Simulation summary

Task: estimate the r2SCAN+rVV10 result for TiI4 adsorbed on amorphous SiO2 film surface with an areal OH density of 4.1/nm² (1.45 nm² cell) (remark: one patch of a glass that a learned potential made; the slab has a lower form).
Answer: dipole moment change per cell upon adsorption (positive end outward = positive) -0.41 e Å, vibrational zero-point term in the adsorption energy 0.00 eV and entropy of adsorption in the harmonic approximation at 250 °C and 1 bar -201 J/(mol K)

Q: What does r2SCAN+rVV10 give for 3-hexyne adsorbed on bare ruthenium(0001) (1.01 nm² cell)?
A: The dipole moment change per cell upon adsorption (positive end outward = positive) is 0.55 e Å, the ΔΦ is -0.99 eV, the vibrational zero-point term in the adsorption energy is -0.04 eV and the entropy of adsorption in the harmonic approximation at 250 °C and 1 bar is -203 J/(mol K).

Q: What does r2SCAN+rVV10 give for tris(dimethylamino)(methyl)silane adsorbed on amorphous Si3N4 with 4.3 NH2 and 4.3 NH per nm² (1.16 nm² cell) (remark: one patch of a glass that a learned potential made; the slab has a lower form)?
A: The dipole moment change per cell upon adsorption (positive end outward = positive) is 0.02 e Å, the vibrational zero-point term in the adsorption energy is 0.05 eV and the entropy of adsorption in the harmonic approximation at 250 °C and 1 bar is -199 J/(mol K).

Q: What does r2SCAN+rVV10 give for benzaldehyde adsorbed on bare molybdenum(110) (1.12 nm² cell)?
A: The dipole moment change per cell upon adsorption (positive end outward = positive) is 0.35 e Å, the ΔΦ is -0.62 eV, the vibrational zero-point term in the adsorption energy is -0.11 eV and the entropy of adsorption in the harmonic approximation at 250 °C and 1 bar is -222 J/(mol K).